Within r²SCAN+rVV10, SiF3 adsorbed on bare Cu(111) (coverage 1.14 per nm², intact) is found to have a shortest bond from adsorbate Si to surface Cu of 2.26 angstrom and a largest Δr(Si–F) upon adsorption of 0.024 angstrom.
Within rev-vdW-DF2, atomic Si adsorbed on Al-terminated θ-CuAl2(001) is found to have a shortest Si–Cu bond length between adsorbate and surface of 2.47 angstrom and a shortest Si–Al bond length between adsorbate and surface of 2.57 angstrom.